First-principles data

Na2CdSi2S6 (Cc, monoclinic) | r2SCAN shifted to the HSE06 gap | refractive index n (λ → ∞): 2.09 | ε∞: 4.37 | refractive index at 589 nm: 2.16 | static electronic birefringence: 0.022 | optical birefringence at 589 nm: 0.028 | Abbe no.: 21
Li5CoN2Br (P4/mmm) | r2SCAN shifted to the HSE06 gap | refractive index n (λ → ∞): 2.03 | ε∞: 4.10 | refractive index at 589 nm: 2.12 | static electronic birefringence: 0.225 | optical birefringence at 589 nm: 0.261 | photon energy at which the direct absorption coefficient reaches 1 μm⁻¹: 2.76 eV
Na6PtF12 (sodium platinum fluoride) (P-1, triclinic) | r2SCAN shifted to the HSE06 gap | refractive index n (λ → ∞): 1.66 | ε∞: 2.74 | refractive index at 589 nm: 2.25 | static electronic birefringence: 0.508 | optical birefringence at 589 nm: 1.702 | photon energy at which the direct absorption coefficient reaches 1 μm⁻¹: 2.14 eV
Pb3TeO6 (R-3, rhombohedral) | r2SCAN shifted to the HSE06 gap | refractive index n (λ → ∞): 2.23 | ε∞: 4.98 | refractive index at 589 nm: 2.34 | static electronic birefringence: 0.022 | optical birefringence at 589 nm: 0.036 | Abbe no.: 14
GdDyCu2O4 (gadolinium dysprosium copper oxide) (P-3m1, trigonal) | r2SCAN shifted to the HSE06 gap | refractive index n (λ → ∞): 2.08 | ε∞: 4.33 | refractive index at 589 nm: 2.17 | static electronic birefringence: 0.140 | optical birefringence at 589 nm: 0.180 | Abbe no.: 16
Ba3Sc2S6 (barium scandium sulfide) (I4/mmm, tetragonal) | r2SCAN+rVV10 shifted to the HSE06 gap | refractive index n (λ → ∞): 2.30 | ε∞: 5.28 | refractive index at 589 nm: 2.45 | static electronic birefringence: 0.050 | optical birefringence at 589 nm: 0.093 | photon energy at which the direct absorption coefficient reaches 1 μm⁻¹: 2.85 eV
SnSbF5 (Pbcm, orthorhombic) | r2SCAN+rVV10 shifted to the HSE06 gap | refractive index n (λ → ∞): 1.78 | ε∞: 3.18 | refractive index at 589 nm: 1.82 | static electronic birefringence: 0.058 | optical birefringence at 589 nm: 0.066 | Abbe no.: 28
Rb2Co2PtS4 (Fmmm) | r2SCAN shifted to the HSE06 gap | refractive index n (λ → ∞): 2.42 | ε∞: 5.88 | refractive index at 589 nm: 2.73 | static electronic birefringence: 0.265 | optical birefringence at 589 nm: 0.322 | photon energy at which the direct absorption coefficient reaches 1 μm⁻¹: 2.26 eV
KGeVS3 (P21/m) | r2SCAN shifted to the HSE06 gap | refractive index n (λ → ∞): 2.99 | ε∞: 8.92 | refractive index at 589 nm: 3.04 | static electronic birefringence: 0.912 | optical birefringence at 589 nm: 0.854 | photon energy at which the direct absorption coefficient reaches 1 μm⁻¹: 0.93 eV
Cs3Cu5O4 (cesium copper oxide) (P21/c, monoclinic) | r2SCAN shifted to the HSE06 gap | refractive index n (λ → ∞): 1.94 | ε∞: 3.77 | refractive index at 589 nm: 2.03 | static electronic birefringence: 0.028 | optical birefringence at 589 nm: 0.036 | Abbe no.: 13
Li3NiMn3O8 (P-1) | r2SCAN+U shifted to the HSE06 gap | refractive index n (λ → ∞): 2.20 | ε∞: 4.85 | refractive index at 589 nm: 2.31 | static electronic birefringence: 0.256 | optical birefringence at 589 nm: 0.292 | photon energy at which the direct absorption coefficient reaches 1 μm⁻¹: 2.81 eV
K2Pt(NO2)3Cl3 (P21/m, monoclinic) | r2SCAN shifted to the HSE06 gap | refractive index n (λ → ∞): 1.91 | ε∞: 3.63 | refractive index at 589 nm: 1.99 | static electronic birefringence: 0.135 | optical birefringence at 589 nm: 0.148 | Abbe no.: 13; vs observed: K2Pt(NO2)3Cl3 (phase not stated): refractive index 1.761 (single crystal, middle principal value, isomer with one NO2-Cl trans pair)